Simulation summary

Calculations on initially bare GaN(10-10), after replacing 2 N by 3 O at 3.0 places per nm² (0.99 nm² supercell) with r²SCAN+rVV10 yield an average Bader charge on added O atoms coordinated to 3 Ga of -1.32 e and a d_O-Ga (avg.), added O bound to 3 Ga of 1.900 Å.

With r²SCAN+rVV10, we obtain for α-quartz SiO2(10-10) with 7.6 vicinal silanols per nm², after adsorbing 4.6 HF per nm² (1.31 nm² cell) an average Bader charge on added H atoms coordinated to 1 O of 0.64 e and a d_H-O (avg.), added H bound to 1 O of 0.997 Å.

Calculations on initially bare CoSi2(111), ending in a Si-Co-Si trilayer, after adsorbing 8.2 S per nm² (1.10 nm² cell) with r²SCAN+rVV10 (remark: a rebuilt layer, which a real surface needn't reach) yield an average Bader charge on added S atoms coordinated to 2 Si of -1.29 e and a d_S-Si (avg.), added S bound to 2 Si of 2.163 Å.

Calculations on an initially adsorbate-free β-Ga₂O₃(010) surface in a rearranged configuration, at an adsorbed HCl loading of 10.2/nm² (1.37 nm² supercell) with r²SCAN+rVV10 (remark: a rebuilt layer, which a real surface needn't reach) yield an average Bader charge on added H atoms coordinated to 1 O of 0.62 e and a d_H-O (avg.), added H bound to 1 O of 0.983 Å.

With r²SCAN+rVV10, we obtain for initially bare α-MoO3(010), after adsorbing 5.4 HF per nm² (1.29 nm² cell) (remark: a rebuilt layer, which a real surface needn't reach; the slab may be too thin) an average Bader charge on added H atoms coordinated to 1 O of 0.65 e and a d_H-O (avg.), added H bound to 1 O of 0.980 Å.

Calculations on HBr-covered rutile SnO₂(110) (1.6 HBr/nm², initially bare) (1.29 nm² supercell) with r²SCAN+rVV10 (remark: sensitive to the slab's thickness) yield an average Bader charge on added H atoms coordinated to 1 O of 0.62 e and a d_H-O (avg.), added H bound to 1 O of 0.973 Å.

With r²SCAN+rVV10, we obtain for initially bare tetragonal SrTiO3(001), TiO2-ended, after adsorbing 9.9 HCl per nm² (1.21 nm² cell) (remark: a rebuilt layer, which a real surface needn't reach) an average Bader charge on added H atoms coordinated to 1 O of 0.60 e and a d_H-O (avg.), added H bound to 1 O of 0.971 Å.

Calculations on m-HfO₂(-111), initially bare, θ(HCl) = 5.3 nm⁻² (1.31 nm² supercell) with r²SCAN+rVV10 (remark: a rebuilt layer, which a real surface needn't reach) yield an average Bader charge on added Cl atoms coordinated to 1 Hf of -0.70 e and a d_Cl-Hf (avg.), added Cl bound to 1 Hf of 2.542 Å.

With r²SCAN+rVV10, we obtain for 4H-SiC(000-1), with one H on each top C atom, after replacing 1.0 H per nm² by Cl (0.98 nm² cell) (remark: on the hexagonally stacked one of this polytype's two terraces) an average Bader charge on added Cl atoms coordinated to 1 C of -0.34 e and a d_Cl-C (avg.), added Cl bound to 1 C of 1.838 Å.

Calculations on rearranged bare-surface C54-TiSi₂(001) with 11.5 S atoms per nm² adsorbed (1.57 nm² supercell) with r²SCAN+rVV10 (remark: a rebuilt layer, which a real surface needn't reach) yield an average Bader charge on added S atoms coordinated to 4 Ti of -1.08 e and a d_S-Ti (avg.), added S bound to 4 Ti of 2.519 Å.

Calculations on a rearranged form of bare monoclinic ZrO2(001), after adsorbing 5.6 HCl per nm² (1.07 nm² cell) with r²SCAN+rVV10 (remark: a rebuilt layer, which a real surface needn't reach) yield an average Bader charge on added H atoms coordinated to 1 O of 0.63 e and a d_H-O (avg.), added H bound to 1 O of 0.969 Å.

Calculations on initially bare hexagonal La₂O₃(0001) after adsorption of 3.3 HBr per nm² (1.20 nm² supercell) with r²SCAN+rVV10 (remark: a rebuilt layer, which a real surface needn't reach) yield an average Bader charge on added Br atoms coordinated to 3 La of -0.75 e and a d_Br-La (avg.), added Br bound to 3 La of 3.183 Å.